With r²SCAN+D4, we obtain for MoSeS (Pnma) a volumetric mass density of 5.84 g/cm^3 and an energy above the lowest-energy combination of other phases of 1 meV per atom.